## 3C-SiC (F-43m), temperature: 300, carriers: electrons, doping: 19
r²SCAN results
second-best-axis μn at room temperature computed with AMSET: 2988 cm²/Vs
relative contribution of polar optical phonons to electron scattering in the pure crystal at room temperature: 53 %
polar optical phonon scattering rate of electrons in the pure crystal at room temperature: 1.1 per ps
electron drift mobility μ computed using AMSET at a carrier density of 10¹⁹ cm⁻³ and 300 K: 308 cm²/Vs
electrical conductivity at an electron concentration of 10¹⁹ cm⁻³ and 300 K (AMSET): 493 S/cm
n-type PF_max at room temperature (AMSET, best axis): 32.1 μW/(cm K²)

## AlInZn4MgO8 (Pm), temperature: 300, carriers: electrons, doping: 19
r²SCAN results
second-best-axis μn at room temperature computed with AMSET: 157 cm²/Vs
relative contribution of polar optical phonons to electron scattering in the pure crystal at room temperature: 95 %
polar optical phonon scattering rate of electrons in the pure crystal at room temperature: 39.4 per ps
electron drift mobility μ computed using AMSET at a carrier density of 10¹⁹ cm⁻³ and 300 K: 94 cm²/Vs
electrical conductivity at an electron concentration of 10¹⁹ cm⁻³ and 300 K (AMSET): 151 S/cm
n-type PF_max at room temperature (AMSET, best axis): 3.3 μW/(cm K²)